DFT results

compound & case & theory & remark & core-level Hf 4f7/2 binding-energy shift (relative to the substrate's own line) [eV] \\
\hline
hydroxylated monoclinic HfO2(001), with 7.6 bridging OH per nm² & surface Hf atom (bonded to 6 O, and to N of the adsorbate; 1.0 Å below the adsorbate-free surface's top heavy atom) beside the adsorbed product of the step O-H* + Sn(NMe2)4 → O-Sn(NMe2)3* + HNMe2, coverage 0.95 per nm² & HSE06 ΔSCF on r²SCAN+rVV10 geometries & its lab check passed, but had no case like this; the product may have lower forms; less sure for a transition metal in a compound & -0.04 \\